Calculated properties

Al₆P₃As₂Sb (C2, no. 5) was studied in HSE03, where its calculated band gap equals 1.5 eV.
The (100) surface of CoNiGeSi (P2₁, no. 4) (film thickness 4.6 Å) was studied in PBE, where its density of electronic states g(E) within roughly 0.2 eV on either side of the Fermi level equals 0.672 states/eV per atom.